Computed values

Crystal & Space group & System & Method & Remark & Result \\
\hline
fully H-covered 4H-SiC(0001) with one adatom on each top Si site & - & bis(ethylcyclopentadienyl)ruthenium adsorbed, 0.98 nm² supercell & r²SCAN+rVV10 & crowded by its periodic images; on the hexagonally stacked one of this polytype's two terraces & change in the cell's dipole moment on adsorption (positive if its positive end points outward) 0.04 e Å; zero-point correction to the adsorption energy -0.01 eV; harmonic entropy of adsorption (250 °C, 1 bar) -170 J/(mol K) \\
SiHCl$_2$ adsorbate on Ni(111) & - & - & rev-vdW-DF2 & some starts fell apart, so it may be short-lived & net Bader charge on the adsorbate -0.03 e; work function change on adsorption (one adsorbate per 0.85 nm²) -0.20 eV; highest harmonic wavenumber of the adsorbate 2127 cm-1 \\
sinoite (disilicon dinitride oxide) & - & oxygen–silicon divacancy (v$_{\mathrm{O}}$–v$_{\mathrm{Si}}$), charge -1, spin 1/2, about C1 symmetry, nucleus: Si with 3 N at 1.63 to 1.78 Å and 1 O at 1.67 Å, 4.45 Å from the atom with the most spin & PBEsol on HSE06 geometries & - & net spin on the atom (in its Voronoi cell) 0.009 electrons \\
an As dangling bond (backed by one Al, one Ga and one In) near the interface of Al2O3 on As-terminated In0.5Ga0.5As(001) & - & 1.0 Å into the In0.5Ga0.5As from interface 2, the lower As-terminated (001) face of In0.5Ga0.5As against Al2O3, total charge 0, reaction: As• + NH3 → As-NH2 + H & r2SCAN & one path at one site in one model; the bonds that change differ from those named; the released atom ends up bonded, not free; not checked against measurements & forward barrier 0.97 eV; reverse barrier 1.34 eV; reaction energy (final less initial state) -0.37 eV \\
diamond cubic silicon & - & interstitial Y atom (Y$_{\mathrm{i}}$), charge +2, spin 1/2, about C3v symmetry, nucleus: Si with 4 Si at 2.35 to 2.36 Å, 4.55 Å from the atom with the most spin, mean of 3 alike & DD-PBE0 on HSE06 geometries & the isotropic part lacks core polarization & isotropic ²⁹Si hyperfine coupling a -22.2 MHz; axial ²⁹Si hyperfine coupling b (A∥ = a + 2b) -0.30 MHz \\
[FeF(OH)(H$_2$O)$_4$] in water & - & octahedrally coordinated, four unpaired electrons, S = 2 & B3LYP-D4/C-PCM with 12 explicit outer waters & - & mean bond length from Fe to F 2.007 Å; mean bond length from Fe to hydroxide 2.042 Å; mean bond length from Fe to water 2.255 Å; number of hydrogen bonds donated to the outer waters 8; number of hydrogen bonds accepted from the outer waters 7 \\
amorphous InGaZnO4 & - & In atom (bonded to 6 O; 3.65 Å from the defect) at an O vacancy (charge 0; the missing O was bonded to 2 Ga and 1 Zn; nearest metals Ga at 1.3 Å, Zn at 1.9 Å, Ga at 2.5 Å, Ga at 3.1 Å and Zn at 3.4 Å) & HSE06 on r²SCAN geometries & such values missed their lab check, which had only other elements; a learned potential made the glass & quadrupole coupling C_Q of ¹¹⁵In 250 MHz \\
pristine tungsten (100) surface & - & one impact of a neutral 25 eV He atom, incident along the normal, on a line that passes 0.35 Å from W 1.5 Å below the top and 1.87 Å from W 3.1 Å below the top, slab at 0 K, at the moment of the greatest force on the projectile & RPBE on r²SCAN geometries & not checked against measurements; one trajectory, not a mean & potential energy (relative to the slab at rest and the projectile far away) 22.08 eV \\
quartz (silica) & P3$_2$21 & Ge replacing Si next to a native O interstitial (Ge$_{\mathrm{Si}}$–O$_{\mathrm{i}}$), charge +1, spin 1/2, about C1 symmetry, nucleus: O with 1 O at 1.31 Å and 1 Ge at 1.93 Å, part of the defect and with the most spin & PBEsol on HSE06 geometries & - & isotropic ¹⁷O hyperfine coupling a -21.5 MHz; axial ¹⁷O hyperfine coupling b (A∥ = a + 2b) -79.8 MHz; net spin on the atom (in its Voronoi cell) 0.461 electrons \\
extra H atom at an interstitial site inside free-standing monolayer InSe & - & - & HSE06 & such sites, shapes and spins missed their lab check & net spin moment (charge -1) 0.0 μB; distance from the H atom to its nearest neighbour, In (charge -1) 2.19 Å; Bader charge of the H atom (charge -1) -0.55 e \\
gas-phase reaction [Y(NMe2)3]2 → 2 Y(NMe2)3 & - & - & ωB97M-V//PBE0-D3(BJ) & not checked against measurements & dissociation enthalpy at 298 K 249.5 kJ/mol; Gibbs energy of reaction at 298 K and 1 bar 192 kJ/mol; Gibbs energy of reaction at 500 K and 1 bar 151 kJ/mol; Gibbs energy of reaction at 700 K and 1 bar 111 kJ/mol \\
a Si dangling bond (backed by two Si and one O) near the interface of ZrO2/SiO2 on Si(001) & - & 0.6 Å into the Si from interface 1, the upper (001) face of Si against SiO2 & r2SCAN & one site in one model; one charge is only metastable; the same calculation in HSE06 failed its lab check & transition level above valence band of Si (0/-1) 1.07 eV \\
gas-phase cleavage of RuCl(CO)⁺ into RuCl and CO with charge retention on CO & - & - & ωB97M-V//ωB97X-D3(BJ) & not checked against measurements & dissociation energy at 0 K 7.30 eV \\
δ-AuSn & P63/mmc & - & RPBE + Boltzmann transport with electron-phonon scattering & the same calculation in r2SCAN missed its lab check & phonon-limited resistivity at 295 K (along a) 11.9 μΩ cm; phonon-limited resistivity at 295 K (along c) 17.1 μΩ cm; phonon-limited resistivity at 295 K (from the conductivity's mean over directions) 13.3 μΩ cm; electron mean free path at 295 K, as ρλ over the phonon-limited resistivity 8.62 nm \\
reaction Ru(dmpd)* + O* → Ru* + CH3C(CH2)CHC(CH3)CH2O* on Ru(0001) & - & dmpd: 2,4-dimethylpentadienyl & RPBE//rev-vdW-DF2 & the saddle is only one stage's, and another may be higher; DFT didn't follow the whole path; the saddle is mainly another motion than the bond's breaking & activation barrier from the separately adsorbed reactants 2.54 eV \\
In-Ga-Zn oxide (amorphous, 5:1:6 metal atomic ratio) & - & Zn atom (neighbours O at 1.93, 1.96, 1.97 and 2.01 Å; nearest metal Zn at 2.73 Å), pristine, quenched model 1 & HSE06 ΔSCF on r²SCAN geometries & not checked against measurements; a learned potential made the glass & core-level Zn 2p binding-energy shift (relative to its element's mean in the defect-free film) -0.14 eV \\
Ga$_2$O$_3$ with an amorphous structure & - & O atom (neighbours Ga at 1.88 Å (which has 5 O), Ga at 1.91 Å (5 O), Ga at 1.99 Å (5 O)), quenched sample no. 1, free of defects, convolved with a 1 eV broadening function, energies calibrated on the observed peak of ZnO & LAK with a full core hole on r²SCAN geometries & such values missed their lab check; a learned potential made the glass & onset of the O K-edge absorption (where the cross-section reaches 0.25 Mb) 532.50 eV; centroid of the O K-edge absorption (over 528 to 548 eV) 539.20 eV; peak energy of the O K-edge absorption (1st of 4 peaks) 534.1 eV; peak energy of the O K-edge absorption (2nd of 4 peaks) 536.6 eV; peak energy of the O K-edge absorption (3rd of 4 peaks) 540.1 eV; peak energy of the O K-edge absorption (4th of 4 peaks) 546.8 eV \\
amorphous In-Ga-Zn oxide (In:Ga:Zn = 2:1:1) & - & In atom (bonded to 6 O; to 5 O without the defect; 3.64 Å from the defect) at interstitial H (charge -1; as H on metal; nearest metals Ga at 1.6 Å, Zn at 2.4 Å, In at 2.7 Å, In at 3.3 Å and In at 3.3 Å) & LAK on r²SCAN geometries & such values missed their lab check, which had only other elements; a learned potential made the glass; usually not the lowest form at this charge; the sign means little, as η is near 1 & quadrupole coupling C_Q of ¹¹⁵In 202 MHz \\
PtAl & P2$_1$3 & freestanding NW (wire axis ∥ [111], D = 0.42 nm), 8 atoms/cell, cell formula Al$_4$Pt$_4$, 300 K, I ∥ wire axis & r2SCAN & not checked against measurements; partly reconstructed from the ideal cut & ballistic conductance (Fermi level shifted by -0.2 eV) 0.232 G₀; ballistic conductance (Fermi level shifted by -0.1 eV) 0.0063 G₀; ballistic conductance (Fermi level shifted by +0.1 eV) 0.0013 G₀; ballistic conductance (Fermi level shifted by +0.2 eV) 0.0575 G₀ \\
an O vacancy near the interface of amorphous SiO2 on amorphous InGaZnO4 (model 2) & - & 2.9 Å into the amorphous SiO2 from interface 1, at a site bonded to 2 Si & HISS & one site in one model; shallow levels aren't counted; includes a wider rearrangement of the stack; the carrier is trapped on other atoms nearby & stable charge with the Fermi level at the VBM of amorphous InGaZnO4 2 e; stable charge with the Fermi level at the CBM of amorphous InGaZnO4 0.00 e \\
dissociation of gaseous CoBr(CO)$_3$⁺ into Co(CO)$_3$ and Br⁺ & - & - & ωB97M-V//ωB97X-D3(BJ) & not checked against measurements; a ground state's spin is unsure & dissociation energy at 0 K 6.36 eV \\
gas-phase reaction HfF3 → HfF2 + F & - & - & a collision-limit estimate on PBE0-D3(BJ) with Lindemann falloff & not checked against measurements & log10 of an upper bound on the rate constant in s⁻¹ (300 °C, in 100 Pa of N2) -44.6 \\
amorphous Hf2Si2O5N2 & - & reaction Si-O + H2O → Si-OH + H-O of one molecule with one Si-O bond, mean over 3 typical bonds & r²SCAN+rVV10 & barely checked against measurements; a learned potential made the glass; probably about 0.2 eV too low, to judge by coupled cluster on molecules; the search is unsure in glasses with a metal; at some sites the attacked bond doesn't fully break; a higher saddle may lie on the way; includes the molecule's move from another atom, where it may react more easily; at some sites a higher saddle may lie on the way & activation barrier (from the molecule's lowest state beside the bond) 2.09 eV \\
anatase titanium dioxide & - & Ir replacing Ti (Ir$_{\mathrm{Ti}}$) & HSE06 & - & distance from the Ir atom to its nearest neighbour, O (charge +4) 1.77 Å; displacement of the Ir atom from the lattice site (charge +4) 0.10 Å; distance from the Ir atom to its nearest neighbour, O (charge +3) 1.85 Å; displacement of the Ir atom from the lattice site (charge +3) 0.00 Å; distance from the Ir atom to its nearest neighbour, O (charge +2) 1.91 Å; displacement of the Ir atom from the lattice site (charge +2) 0.00 Å \\